Formula	Method	Impurity segregation energy from the bulk [eV]	Electron Schottky barrier shift Δφ$_{Bn}$ [eV]
P substituting for Si on the film side of the interface between Si and amorphous Ti$_{0.50}$Si$_{0.50}$ (sample 8, site 13, coordinated by 6 Ti and 1 Si)	r2SCAN (our DFT code, on VASP's structure)	-1.40	-0.01
B-for-Si substitution in layer 1 of a-Ti$_{0.50}$Si$_{0.50}$/Si interface sample 7 (site 3, NN: 4 Ti + 2 Si)	HSE06+SOC	-0.45	0.120
amorphous Ti$_{0.33}$(Si,Ge)0.67 contact on Si$_{0.5}$Ge$_{0.5}$ (sample 4) with the Ge atom at site 4 of layer 2 (coordinated to 1 Ti, 3 Ge and 1 Si) replaced by Ga	HSE06+SOC	-1.10	0.260
phosphorus interstitial at site 3 (2 Ti, 2 Ge and 2 Si neighbours) in an amorphous Ti$_{0.50}$(Si,Ge)0.50 contact layer on Si$_{0.5}$Ge$_{0.5}$ (sample 17)	HSE06 (VASP, unrelaxed, k points: 2)	-0.36	0.009